formula, symmetry, system, theory, remark, result
amorphous HfO2 film surface with an areal OH density of 6.7/nm², -, "reaction O-[C3H9Si]* + Hf(NMe2)4 → O-Hf(NMe2)3* + [C3H9Si]NMe2 (Hf(NMe2)4 = tetrakis(dimethylamido)hafnium) at a full inhibitor layer of hexamethyldisilazane (bound by SiMe3(NHSiMe3) + H* → SiC3H9* + SiC3H11N; 2.5 per nm²), less one molecule per cell,, at a gas pressure of 10 Pa, in a 1.19 nm² simulation cell", transition-state theory on rev-vdW-DF2//r2SCAN+rVV10, "not checked against measurements; from a constrained structure, not a true saddle; one patch of a glass that a learned potential made; other bonds change too; with estimated vibrations", log10 of the rate constant from the adsorbed state in s⁻¹ at 250 °C -2.5
Al6Re, "Cmcm, no. 63", V_Al–V_Re complex, r2SCAN + transition-state theory with r2SCAN vibrations, this method missed its lab check on diffusion in compounds; a lower path may exist; may depend on the cell's size; uses lower magnetic states in which it wasn't relaxed, "lg D of the migrating defect in the [010] direction (b axis), D in cm² s⁻¹, 300 °C -32.4"
wurtzite GaN, P63mc, "Al on Ga's site next to interstitial H, charge -1, atom: Al with 1 H at 1.76 Å and 4 N at 1.92 to 1.99 Å, part of the defect", HSE06 ΔSCF on r2SCAN geometries, "such values missed their lab check, which had only other elements", Al 2p core-level binding energy shift relative to substitutional Al on the Ga site in charge state 0 -0.64 eV
NH2- and NH-terminated a-Si3N4 (rearranged structure), -, "one impact of a neutral 25 eV Ar atom, incident along the normal, aimed at a point 0.1 Å from the highest Si atom, on a line that passes 0.60 Å from H 0.7 Å above the top and 0.66 Å from N at the top, slab at 0 K", RPBE on r2SCAN geometries, "not checked against measurements; a longer run might end differently; one trajectory, not a mean; a learned potential made the glass", "net energy change of the relaxed slab plus any departed species at rest, relative to the pristine slab and the free projectile 3.13 eV"
beta-gallium oxide, "C2/m, no. 12", "Cu_i, at the global minimum of its migration energy profile", r²SCAN, not checked against measurements, "charge-state +1 relaxation volume, Fermi level pinned to the valence band edge 11.4 Å3; relaxation volume for q = +1, EF at the CBM 18.6 Å3"
clean (110) facet of Mo, -, "reaction [C4H9O3P]H* + HfCl4 → [C4H9O3P]HfCl3* + HCl at a full inhibitor layer of butylphosphonic acid (bound by BuPO3H2 → PC4H10O3* + ½ H2; 5.9 per nm²), less one molecule per cell,, at a gas pressure of 10 Pa, in a 1.54 nm² simulation cell", transition-state theory on rev-vdW-DF2//r2SCAN+rVV10, not checked against measurements; a higher saddle may lie on the way; a lower path may exist; the reference layer relaxed to a lower form; with estimated vibrations, "log₁₀ of the net reaction rate per surface site (s⁻¹) at 150 °C, side reactions ignored -26.7; log₁₀ of the net reaction rate per surface site (s⁻¹) at 250 °C, side reactions ignored -21.6; log₁₀ of the net reaction rate per surface site (s⁻¹) at 350 °C, side reactions ignored -18.2"
"Mo at the [1-210](20-21) STGB in hcp Ru (tilt axis [1-210], boundary plane (20-21))", -, 1 solute atom per 0.72 nm², PBEsol, only its sign in r2SCAN was checked against measurements, "Rice-Wang change in work of separation per solute atom, solute at its most stable site on either fracture surface (negative if embrittling) -0.15 eV"
aqueous H2O2 oxidation of the Si–H bond in the SiGe model cluster Si(GeH3)2(OH)–H, -, "microsolvated by 3 additional H2O, c(etchant) = 1 mol/L, oxidation in multiple steps", ωB97M-V/SMD//B3LYP-D4, this method missed its lab check, contribution of the gas-phase electronic energy to Δ‡G at T = 25 °C 25.9 kJ/mol; implicit-solvent correction to the activation free energy at 25 °C 42.7 kJ/mol; zero-point vibrational energy (ZPVE) contribution to the Gibbs energy of activation at 25 °C -3.4 kJ/mol; ΔH_therm contribution to ΔG‡(25 °C) 0.0 kJ/mol; −TΔS contribution to ΔG‡ at 25 °C 52.9 kJ/mol
α-quartz silica, -, "Se_O, spin magnetic moments of 2 and 1 μB in charge states +2 and +1, respectively, metastable in charge state +1", HISS, the spin is unsure, "generalized coordinate change ΔQ, charge states +2/+1 3.10 amu^½ Å; max. atomic displacement, +2/+1 0.28 Å"
MoO2Br2(a) + H(a) → MoO2Br(a) + HBr(a) reaction on the Si-terminated (10-11) slab of hexagonal MoSi2, -, -, r2SCAN+rVV10//rev-vdW-DF2, the same calculation in rev-vdW-DF2 missed its lab check, energy barrier measured from the isolated adsorbed reactants 1.66 eV
SiBr3I adsorbed on the (10-12) facet of TaSi2 with Si as the terminating layer, -, -, rev-vdW-DF2, this method missed its lab check, adsorption energy ΔE_ads (exothermic negative) -0.58 eV; ΔEf [HBr(g)/SiH4(g)/HI(g)/H2(g) reference] -3.48 eV
decomposition of adsorbed CHCHCHCHC to adsorbed CHCHCHC and adsorbed CH on Al/Ir-terminated IrAl(110), -, -, RPBE//rev-vdW-DF2, not checked against measurements, reaction energy for separately adsorbed reactants and products 0.11 eV
low-density a-InGaZnO4 (ρ = 4.75 g/cm³), -, "Ga atom (bonded to 4 O at 1.84 to 1.86 Å), pristine, quenched model 3", HSE06 on r2SCAN geometries, such values missed their lab check; a learned potential made the glass, quadrupole interaction constant C_Q of the ⁷¹Ga nucleus -4.4 MHz
"hydroxylated α-Al2O3(0001), with 15.3 bridging OH per nm²", -, "band of the bend of OH bonded to two Al (the 3rd highest in wavenumber of 3 such; one mode per cell) at the reacting site before the step O-H* + HfCl4 → O-HfCl3* + HCl, 1.4 nm² cell", rev-vdW-DF2, "not checked against measurements; less sure, as it couples to atoms that were held", IIR per cell (E ⊥ surface) 2.9 km/mol
amorphous In-Ga-Zn oxide (In:Ga:Zn = 1:3:2), -, "In atom (bonded to 5 O; 2.92 Å from the defect) at an O vacancy (charge +2; the missing O was bonded to 1 In, 1 Ga and 1 Zn; nearest metals Zn at 2.4 Å, In at 2.9 Å, Ga at 3.2 Å, Ga at 3.3 Å and Ga at 3.4 Å)", r²SCAN, "not checked against measurements; a learned potential made the glass; without the cell's charged background, about 0.2 eV higher per unit of positive charge; with the core hole its sign may differ", initial-state In 1s core-level binding energy shift relative to the In average in the defect-free film 0.04 eV; defect-induced initial-state shift in the In 1s binding energy of the same atom 0.27 eV
clean monoclinic ZrO2(-111) surface, -, "Si atom (in C3H9Si; bonded to 3 C, and to O of the surface) of reacted SiHMe3 (split into C3H9Si (on O) and H (on Zr)), areal coverage of 0.75 per square nanometer", r2SCAN on r2SCAN+rVV10 geometries, other products may be lower, ground-state Bader charge of Si 2.90 e; q_Bader(Si) with the core hole (hole charge included) 2.25 e; gain in QTAIM electron population of the adsorbate due to the core hole (exaggerates the charge transfer) 0.24
reaction Ta(N(CH3)2)4N* → Ta(N(CH3)2)3N* + N(CH3)2* on N-terminated ε-TaN(10-11), -, -, harmonic transition-state theory on optB88-vdW//rev-vdW-DF2, "the same calculation in rev-vdW-DF2 missed its lab check on barriers; no saddle, as the path falls straight to the products", "base-10 logarithm of the forward reaction rate constant in s⁻¹ at 200 °C 13.0; base-10 logarithm of the forward reaction rate constant in s⁻¹ at 300 °C 13.1; base-10 logarithm of the forward reaction rate constant in s⁻¹ at 400 °C 13.1; log10 kb (s⁻¹ per site, unit coverages) at 300 °C -6.0"
gaseous SiCl2(OH), -, name: dichloro(hydroxo)silicon, ωB97M-V without VV10//ωB97X-D3(BJ), -, total dipole moment 1.83 D
MoO(NH2)Cl2 adsorbed on Mo/N-terminated β-Mo2N(001), -, -, rev-vdW-DF2, this method missed its lab check, "reaction energy of formation from solid molybdenum and the gases HCl, NH3, H2O and H2 -5.83 eV"
an isolated pair of neutral Be and Os atoms, -, "lowest electronic state found, relative to the separate atoms", scalar-relativistic LDA, not checked against measurements, energy relative to the separated atoms at R = 0.15 Å 8881.3 eV; energy relative to the separated atoms at R = 0.2 Å 4891.0 eV; energy relative to the separated atoms at R = 0.25 Å 2976.7 eV; energy relative to the separated atoms at R = 0.3 Å 1945.5 eV; energy relative to the separated atoms at R = 0.35 Å 1324.3 eV; energy relative to the separated atoms at R = 0.4 Å 923.6 eV
a Ga dangling bond (backed by two As and one O) near the interface of Al2O3 on Ga-terminated GaAs(001), -, "0.8 Å into the GaAs from interface 1, the upper cation-terminated (001) face of GaAs against Al2O3, total charge 0, reaction: Ga• + H2 → Ga-H + H", HISS, "one path at one site in one model; the released atom ends up bonded, not free; not checked against measurements", ETS − EIS 0.80 eV; ETS − EFS 1.05 eV; total-energy change from initial to final state -0.25 eV
gas-phase reaction Ti(NEtMe)4 + H2S → Ti(NEtMe)3(SH) + HNEtMe, -, -, r2SCAN-D4//PBE0-D3(BJ), not checked against measurements; a lower saddle may have been missed; the barrier from the reactants' complex may be much higher, "ΔH^‡ at 298 K for one step, referenced to isolated reactants -7.9 kJ/mol"
Re-doped 2H-MoSe2 monolayer (free-standing) with Re replacing Mo and a neighbouring adsorbed H atom, -, -, HSE06, the same atoms are lower as another defect; such values missed their lab check, ε(2+/+) − Ev 0.13 eV; Ec − ε(2+/+) 1.84 eV; (+2/+1) charge transition level relative to the vacuum level -5.59 eV; ε(+/0) − Ev 0.55 eV; Ec − ε(+/0) 1.43 eV; (+1/0) charge transition level relative to the vacuum level -5.17 eV
GaAl7N8, Cm, "interstitial Ta, an ordered alloy", r²SCAN, the spin is unsure; a lower state may be missing; the guest may have taken a host atom's site, number of unpaired electrons per defect of charge +4 1; Ta local moment for q = +4 (PAW sphere) 0.38 μ_B
AlSb, F-43m, interstitial As, HSE06, -, "nearest-neighbour As–Al distance, charge state +1 2.64 Å; nearest-neighbour As–Al distance, charge state 0 2.40 Å; nearest-neighbour As–Al distance, charge state -1 2.34 Å"
"aqueous conversion of [Ge(H2SiO4)(OH)4]²⁻ (trigonal bipyramidal, singlet, ligand bound by 1 O, protonated at O ×2) to [GeO(H2SiO4)(OH)2]²⁻ (tetrahedral, singlet, ligand bound by 1 O, protonated at O ×2)", -, "balanced by liquid water; ligand, in any protonation state: silicate", r2SCAN-D4/SMD//B3LYP-D4 with no outer waters, not checked against measurements, ΔG° at 25 °C 13.4 kJ/mol
ligand-exchange equilibrium [MoF6(OH)]⁻ + HF ⇌ [MoF7]⁻ + H2O in water, -, -, r2SCAN-D4/SMD//B3LYP-D4 with no outer waters, "not checked against measurements, and ωB97M-V/SMD's mean absolute error on binding constants is 8.1 log units", decimal logarithm of the equilibrium constant K at 25 °C 1.7
"atomic N adsorbed on Si(100)-(2×1), with one F on each dimer atom", -, coverage 0.85 per nm², r2SCAN+rVV10, "the gap nearly closes, so it's sensitive to the cell and method; a bond of the surface opens", net Bader charge of the adsorbate -2.03 e; vacuum energy level shift on adsorption 0.17 eV; size of the Hirshfeld-partitioned spin moment on the adsorbed species 0.31 μ_B
reaction of the H2F3⁻ anion with SiF3–OSiH3 (model compound for SiO2) that cleaves the Si–O linkage in water, -, "associative pathway, 3 additional explicit waters, etchant concentration 1 mol/L", LC-ωPBE-D3(BJ)/SMD//B3LYP-D4, "this method missed its lab check; in ωB97M-V/SMD it lies below a neighboring minimum, so is no barrier from that side", "G_rel of the 3rd TS (H transfer, T = 25 °C, zero at separated reactants) -31.1 kJ/mol"
an isolated pair of neutral B and Cd atoms, -, "lowest electronic state found, spin-unrestricted", scalar-relativistic LDA, unlike r2SCAN's, excess of α over β electrons at an interatomic distance of 1.5 Å 1; excess of α over β electrons at an interatomic distance of 1.6 Å 1
interstitial O in amorphous In-Ga-O with an In/Ga atomic ratio of 1/1, -, "at a site where it rests at charge 0 as a peroxide ion, with O bonded to Ga at 1.89 Å, In at 2.21 Å, and O bonded to In at 2.15 Å, Ga at 2.27 Å, In at 2.37 Å, Fermi level at the conduction band minimum, against ½O2", r²SCAN, "a learned potential made the glass; not checked against measurements, and a related check on crystals missed; a single hole may be bound too weakly; one site in one model", "defect formation energy, q = -1 0.47 eV"
gas-phase dissociation BMe2(NEtMe) → BMe(NEtMe) + CH3, -, -, ωB97M-V//ωB97X-D3(BJ), not checked against measurements, ΔE_diss(0 K) 4.42 eV